Simulation summary

We ran r2SCAN+rVV10 on the (210) surface of zinc indium tin nitride (ZnIn<sub>2</sub>SnN<sub>4</sub>) (space group Pmn2<sub>1</sub>, orthorhombic) and found that its surface energy γ is 1.69 J/m2.
When potassium niobium oxide (KNbO<sub>2</sub>) (space group P6<sub>3</sub>/mmc, hexagonal) is calculated with DFT-r2SCAN, the cell volume per atom is 12.6 A^3/atom.
When SnIrI5 (space group P41) (no spin) is calculated with DFT-r2SCAN, the formation energy is -0.32 eV per atom.
We ran DFT-r2SCAN on Zr<sub>3</sub>O<sub>3</sub>N<sub>2</sub> (space group Cmcm, orthorhombic) and found that its cell volume per atom is 14.3 A^3/atom.
We ran DFT-r2SCAN on Mg5Ga6O14 (space group Cmc21) and found that its shear modulus is 34 GPa and its modulus of elasticity in tension is 90 GPa.
We ran DFT-HSE06 on Cu<sub>2</sub>LiAsSe<sub>4</sub> (space group I-4, tetragonal) and found that its formation energy is -0.42 eV per atom.
When the (0001) surface of intermetallic Sc<sub>2</sub>Fe<sub>3</sub>Al (space group P6<sub>3</sub>/mmc, hexagonal) is calculated with DFT-r2SCAN, the surface energy γ is 1.99 J/m2.
When interstitial He in SrNb2O6 (space group P21/c) is calculated with DFT-r2SCAN, the E<sub>bind</sub> (single He interstitial) is -0.37 eV, the volume change on inserting one He atom is 2.4 Å³ and the net cell magnetic moment change ΔM for one added He atom is 0.00 μ_B.
When thorium arsenide (Th<sub>3</sub>As<sub>4</sub>) (space group R-3m, rhombohedral) is calculated with r2SCAN+rVV10, the elongation of the equilibrium crystal habit is 1, the particle flatness (Wulff model) is 1.49, the surface area fraction of the dominant form on the equilibrium crystal shape is 52 %, the mean surface energy of the equilibrium morphology is 0.82 J/m2, the formation energy at a particle size of 5 nm is -1.081 eV per atom and the sphericity of the Wulff shape is 0.88.
We ran DFT-r2SCAN on nickel tin germanide (Ni<sub>3</sub>SnGe<sub>2</sub>) (space group Immm, orthorhombic) and found that its formation energy is -0.23 eV per atom.
When Li replacing Zn in V<sub>7</sub>TaAl<sub>6</sub>Ga<sub>3</sub>Zn<sub>14</sub>CuN<sub>32</sub> (space group P1, triclinic) is calculated with the study of a defect (r2SCAN, along one configuration coordinate), the total Huang-Rhys (HR) factor of the defect centre is 2.4 and the room-temperature spectral width of the acceptor emission is 0.31 eV.
When Mg3Al2O3N2 (space group R3m) is calculated with HSE06+D3, the magnetization M is 0.00 μB/atom.
We ran DFT-HSE06 on Cd<sub>2</sub>Ag<sub>2</sub>P<sub>3</sub>S<sub>9</sub> (space group C2, monoclinic) and found that its calculated band gap is 2.83 eV.
When the (021) surface of CuGa<sub>2</sub>O<sub>6</sub>P (space group C2/c, monoclinic) is calculated with DFT-r2SCAN, the surface energy γ is 0.61 J/m2.
We ran G0W0 from r2SCAN (with r2SCAN's spin-orbit coupling added) on RhSbSe (space group P2<sub>1</sub>3, cubic) and found that its calculated G0W0+SOC direct band gap is 1.58 eV and its calculated energy difference between the lowest direct and fundamental quasiparticle gaps (G₀W₀ including spin–orbit coupling) is 0.29 eV.
We ran HSE06+D3 on Cs<sub>6</sub>As<sub>2</sub>Se<sub>7</sub> (space group P-1, triclinic) and found that its formation energy is -1.03 eV per atom.
We ran DFT-r2SCAN on the (113) surface of barium magnesium antimonide (BaMgSb) (space group P4/nmm, tetragonal) and found that its vacuum work function is 2.25 eV.
When Rh (space group P-31m) is calculated with DFT-r2SCAN, the density is 11.55 g/cm3, the atomization energy per atom is 5.20 eV per atom and the density of states at the Fermi level is 1.319 per eV per atom. When Rh (Fm-3m) is measured, the density is 12.42 g/cm³ (293 K, X-ray) and the cohesive energy is 5.75 eV per atom (0 K).
When the (001) surface of tantalum tungsten sulfide (Ta<sub>2</sub>WS<sub>6</sub>) (space group Cm, monoclinic) is calculated with DFT-r2SCAN, the surface energy γ is 0.05 J/m2.
We ran DFT-r2SCAN on vanadium molybdenum oxide (V<sub>2</sub>Mo<sub>4</sub>O<sub>17</sub>) (space group P-1, triclinic) and found that its magnetization M is 0.00 μB/atom.
When C15 Mo<sub>2</sub>Zr is calculated with the RPA on formation and cohesion (on r2SCAN's orbitals), the E<sub>coh</sub> (RPA) is 6.34 eV per atom.
When magnesium tin sulfide (MgSnS<sub>2</sub>) (space group P2<sub>1</sub>/m, monoclinic) is calculated with HSE06+D3, the calculated band gap is 1.42 eV.
When strontium molybdenum oxide (SrMoO<sub>3</sub>) (space group C2/m, monoclinic) is calculated with r2SCAN+U, the cell volume per atom is 12.8 A^3/atom.
When the (110) surface of CaTe<sub>2</sub>O<sub>5</sub> (space group P4<sub>2</sub>/nbc, tetragonal) is calculated with DFT-r2SCAN, the ionization potential is 6.76 eV.
We ran DFT-r2SCAN on intermetallic Co<sub>2</sub>Pt<sub>7</sub> (space group P6<sub>3</sub>/mcm, hexagonal) and found that its density is 18.74 g/cm3, its energy relative to competing phases is 53 meV atom⁻¹, its atomization energy per atom is 5.54 eV per atom and its density of states at the Fermi level is 0.90 per eV per atom.
We ran DFT-r2SCAN on Cu2BeSnS4 (space group I-4) and found that its ε<sub>∞</sub> (r2SCAN) is 8.41.
When the (010) surface of Ru<sub>4</sub>Ti<sub>3</sub>GaCu<sub>4</sub>O<sub>24</sub> (space group Immm, orthorhombic) is calculated with DFT-r2SCAN, the vacuum work function is 7.10 eV.
We ran HSE06+D3 on ZnI2 (space group Ibam) and found that its calculated band gap is 3.47 eV. In experiments on ZnI2 (I41/acd), the band gap is 4.75 eV.
We ran r2SCAN+U+rVV10 on VF4 (space group C2/c) and found that its calculated minimum vertical gap between the valence and conduction bands is 2.07 eV.
We ran r2SCAN+rVV10 on tantalum sulfide (Ta<sub>10</sub>S<sub>21</sub>) (space group Pmma, orthorhombic) and found that its mean surface energy of the equilibrium morphology is 0.64 J/m2, its surface area fraction of the dominant form on the equilibrium crystal shape is 40 %, its particle flatness (Wulff model) is 1.32, its elongation of the equilibrium crystal habit is 1.26, its sphericity of the Wulff shape is 0.84 and its formation energy at a particle size of 5 nm is -1.039 eV per atom.
When V2Tc (space group Cmmm) is calculated with DFT-r2SCAN, the density is 8.23 g/cm3, the atomization energy per atom is 5.52 eV per atom and the density of states at the Fermi level is 0.551 per eV per atom.
When SnTlNaO4 (space group #62) is calculated with DFT-HSE06, the calculated band gap is 1.80 eV.